Simulation summary

Ga4TiO8 [C2/m]
functional: derived from HSE06, and from the study of doping limits (r2SCAN, against HSE06's band edges)
energy difference between the n-type and p-type doping limits: 1.86 eV